Computed values

Calculations on the (010) surface of Mg8Ag2In (Imm2) (7.1 Å film) with r²SCAN yield a surface energy γ of 0.79 J/m2.
Calculations on the (100) face of tetragonal NaBTiO4 (I-4) (7.4 Å thick layer) with MACE-MPA-0 (machine-learned potential) yield a surface energy γ of 1.65 J/m2.
With PBEsol+SOC, we obtain for the (100) surface of CaMnRhP2 (I-4m2) (3.9 Å film) a surface energy γ of 1.65 J/m2.
With HSE06, we obtain for the (010) face of orthorhombic In5ZnLa6 (Cmmm) (16.4 Å thick layer) (remark: doubtful: it includes the strain energy of another functional's geometry) a surface energy γ of 0.77 J/m2.
Calculations on the (11-20) face of rhombohedral CuNiSr2 (R3m) (8.3 Å thick layer) with r²SCAN yield a surface energy γ of 0.72 J/m2.
Calculations on the (110) surface of Nb8Sn (I4/mmm) (13.9 Å film) with r²SCAN yield a surface energy γ of 2.61 J/m2.
With PBEsol, we obtain for the (110) surface of Sc8PdCu2 (C2/m) (4.5 Å film) a surface energy γ of 1.40 J/m2.
Calculations on the (110) surface of VSnO4 (I41md) (9.2 Å film) with GAM (remark: doubtful: it includes the strain energy of another functional's geometry) yield a surface energy γ of 0.51 J/m2.
With MEAM (force field), we obtain for the (0001) face of hexagonal Cu3Pt (P63/mmc) (4.2 Å thick layer) a surface energy γ of 1.37 J/m2.
With HSE06, we obtain for the (100) face of monoclinic CoGe2 (C2/m) (7.2 Å thick layer) (remark: doubtful: it includes the strain energy of another functional's geometry) a surface energy γ of 1.18 J/m2.
Calculations on the (11-20) face of trigonal Cu2ScCaGe2 (P-3m1) (6.3 Å thick layer) with HSE06 (remark: doubtful: it includes the strain energy of another functional's geometry) yield a surface energy γ of 1.38 J/m2.
With r²SCAN, we obtain for the (110) face of tetragonal CoMo4Ta5 (P4/mmm) (4.5 Å thick layer) a surface energy γ of 2.79 J/m2.
With HISS, we obtain for the (010) face of orthorhombic AgPt5Ca6 (Cmmm) (22.0 Å thick layer) (remark: doubtful: it includes the strain energy of another functional's geometry) a surface energy γ of 0.75 J/m2.
Calculations on the (010) face of monoclinic LuO2 (C2/m) (3.6 Å thick layer) with HSE06 yield a surface energy γ of 1.29 J/m2.
With SevenNet-0 (machine-learned potential), we obtain for the (100) face of tetragonal CaCs2I4 (I4/mmm) (15.1 Å thick layer) a surface energy γ of 0.06 J/m2.
Calculations on the (101) face of tetragonal Sn2Nb (I4/mcm) (4.3 Å thick layer) with PBEsol yield a surface energy γ of 1.07 J/m2.
With r²SCAN, we obtain for the (100) face of tetragonal Sc4SiTe3 (I4/mmm) (5.7 Å thick layer) a surface energy γ of 0.44 J/m2.
Calculations on the (110) face of orthorhombic MgCa2PAs (Cmc21) (12.2 Å thick layer) with rVV10 (remark: doubtful: it includes the strain energy of another functional's geometry) yield a surface energy γ of 1.16 J/m2.
Calculations on the (11-20) face of trigonal Ge3Si2C (P3m1) (9.2 Å thick layer) with PBEsol yield a surface energy γ of 0.50 J/m2.
Calculations on the (110) face of tetragonal PbSr3Te4 (P4/mmm) (6.6 Å thick layer) with r²SCAN yield a surface energy γ of 0.28 J/m2.
Calculations on the (101) surface of NiBi4 (P4/nbm) (9.0 Å film) with PET-OMat-S (machine-learned potential) yield a surface energy γ of 0.30 J/m2.
Calculations on the (001) face of monoclinic GaPd6Ca2 (C2/m) (11.7 Å thick layer) with PBEsol yield a surface energy γ of 1.12 J/m2.
With r2SCAN+SOC, we obtain for the (11-20) face of rhombohedral AlZnPdBa (R3m) (4.4 Å thick layer) a surface energy γ of 0.87 J/m2.
With PBEsol, we obtain for the (11-20) face of rhombohedral AuBa2Si (R3m) (8.9 Å thick layer) a surface energy γ of 0.56 J/m2.
Calculations on the (001) surface of BaAu2SiSe4 (I222) (12.4 Å film) with HSE06 yield a surface energy γ of 0.24 J/m2.
With rigid-ion Morse (force field), we obtain for the (11-20) face of ilmenite-type SnCaO3 (5.5 Å thick layer) a surface energy γ of 1.58 J/m2.
With SevenNet-0 (machine-learned potential), we obtain for the (11-20) surface of Y2Ni2Te (P-6m2) (8.0 Å film) a surface energy γ of 0.93 J/m2.
Calculations on the (010) face of monoclinic PdHfSi (P21/m) (3.9 Å thick layer) with HSE12s (remark: doubtful: it includes the strain energy of another functional's geometry) yield a surface energy γ of 2.15 J/m2.
Calculations on the (100) face of orthorhombic BeSr2P2 (Cmc21) (5.9 Å thick layer) with HSEsol+SOC (remark: doubtful: it includes the strain energy of another functional's geometry) yield a surface energy γ of 0.88 J/m2.
Calculations on the (010) face of monoclinic HgGeSe (P21/m) (9.9 Å thick layer) with r²SCAN yield a surface energy γ of 0.24 J/m2.
Calculations on the (111) face of cubic In8Ag3Au (Pm-3m) (7.6 Å thick layer) with SevenNet-0 (machine-learned potential) yield a surface energy γ of 0.38 J/m2.
Calculations on the (100) face of tetragonal RuLaGe (P4/nmm) (17.2 Å thick layer) with LDA (remark: doubtful: it includes the strain energy of another functional's geometry) yield a surface energy γ of 1.38 J/m2.